According to N12, C14H12N2O4 (P-1) (remark: doubtful: it includes the strain energy of another functional's geometry) has a heat of formation of -0.31 eV per atom. According to PET-OMAD-S+D3(BJ) (machine-learned potential), K2Li2HfS4 (C2/m, no. 12) has a heat of formation of -1.62 eV per atom. According to TM, TaPd6Sb (P4/mmm, no. 123) has a heat of formation of -0.45 eV per atom. According to PBEsol, KHfCl3 (P63/mmc, no. 194) has a heat of formation of -1.58 eV per atom.